We ran r2SCAN on RhPd3Sb2 in C2/m and found that its absorption cross section per particle volume (C_abs/V) for a small sphere immersed in water, 400 to 700 nm is 15 μm²/μm³ and its absorption cross section per particle volume (C_abs/V) for a small sphere immersed in water, 700 to 1350 nm is 3.9 μm²/μm³.